Calculated properties

When Y_Hf in o-hafnium oxide in Pca21, no. 29 (spin magnetic moments of 2 and 1 μB in charge states +1 and 0, respectively) is calculated with DD-r²SCAN (remark: the same atoms are lower as another defect; from an extrapolated curve; such values missed their lab check), the E(q = +1, R_eq of q = 0) − E(q = +1, R_eq of q = +1) is 1.12 eV and the Huang–Rhys factor in charge state +1, starting from the geometry of charge state 0 is 34.